Simulation summary

| crystal | symmetry | case | functional | result |
|---|---|---|---|---|
| Ni2ScSbO6 | R3 | - | DFT-r2SCAN | net spin moment 0.00 μB per atom |
| Co$_3$Zn | P6$_3$/mmc, No. 194 | - | DFT-r2SCAN | volume per atom 11.4 Å3/atom |
| CdMn$_2$O$_3$ | Cc, No. 9 | start: HSE06 | DFT (HSE06) | HSE06 generalized Kohn–Sham gap underlying the G₀W₀ calculation 1.20 eV |
| Y$_2$NiPt | Pmc2$_1$, No. 26 | - | DFT-r2SCAN | incompressibility 96 GPa |